* WNbMoAl (P4mm): PBEsol bulk modulus B0 210 GPa
* ZnMgSi2As4 (I-4): PBEsol bulk modulus B0 68 GPa